Calculated properties

Formula & Symmetry & Case & Functional & Electron work function [eV] \\
\hline
Cs6Ti7Te14 & R-3 & (10-11) surface & r²SCAN & 3.0 \\